First-principles data

Formula  Symmetry  Functional  Result
trigonal KCuRe2O8  #147  r²SCAN  ab-plane hole mass 19 m_0
rhombohedral YCoPd2Ga4  #166  r²SCAN  elastic modulus c11 207 GPa; elastic modulus c12 105 GPa; elastic modulus c13 67.3 GPa; elastic modulus c33 148 GPa; elastic modulus c44 48.4 GPa; elastic modulus c14 -27.9 GPa